## RbBiMo2O8 [P21/c]
r2SCAN+SOC results
VB spin splitting: 0.00 meV
spin-splitting parameter α of the valence band: 0.00 eV Å
spin splitting of the conduction band: 0.00 meV
spin-splitting parameter α of the conduction band: 0.00 eV Å

## tetragonal SrAl4Sb2O12 [No. 87]
r2SCAN results
n(Al 3p) per atom summed over filled states: 0.7
Al 3p-band center vs. VBM (occupied states): -3.78 eV
n(Sb 5s) per atom summed over filled states: 0.7
Sb 5s-band center vs. VBM (occupied states): -8.06 eV
n(Sb 5p) per atom summed over filled states: 1.1
Sb 5p-band center vs. VBM (occupied states): -4.69 eV

## trigonal Mn2PtTe6 [No. 162]
r2SCAN+rVV10 results
compression modulus: 38 GPa

## HfRh6As4 [P-6m2]
r2SCAN results
electric field gradient Vzz at Hf: -9.89 ×10²¹ V/m²
η of the EFG at Hf: 0.00
absolute value of eQV_zz/h at the hafnium nucleus: 806 MHz
highest-frequency Hf NQR line: 173 MHz

## hexagonal Y3CoAlS7 [No. 173]
r2SCAN results
average Bader volume of Y: 14.5 Å³
average Bader volume of Co: 10.6 Å³
average Bader volume of Al: 4.9 Å³
average Bader volume of S: 26.6 Å³

## orthorhombic Rh5Pt4Zn [No. 47]
r2SCAN results
colour parameter L*: 90
CIE a*: 0.00
CIE 1976 b* coordinate: 3
metric chroma C*ab: 3

## monoclinic Ti2VPd8 [No. 12]
r2SCAN results
absolute value of eQV_zz/h at the vanadium nucleus: 0.820 MHz
highest-frequency V NQR line: 0.164 MHz

## Ba4Pd [I4/mmm]
r2SCAN+rVV10 results
density of states at the Fermi level: 0.62 per eV per atom

## tetragonal CaYPd2 [No. 123]
r2SCAN results
ρλ figure of merit along the worst transport axis: 13.1 ×10⁻¹⁶ Ω m²

## tetragonal Pd6InSb [No. 123]
r2SCAN results
Re(ε) at 633 nm: -9.5
absorptive part ε2 of the complex permittivity for 633 nm light: 34

## rhombohedral Na3PO3Se [No. 161]
r2SCAN+SOC results
VB spin splitting: 18 meV
spin splitting of the conduction band: 0.00 meV

## Ca3MgTe4 [P4/mmm]
r2SCAN+rVV10 shifted to the HSE06 gap results
theoretical absorption onset relative to the band gap: 0.55 eV
lowest photon energy with direct absorption coefficient α_dir ≥ 10 μm⁻¹: 3.56 eV
direct contribution to the absorption coefficient at 589 nm: 0.00 per μm
theoretical maximum power conversion efficiency of a 0.5 μm thick solar cell from direct absorption: 7.6 %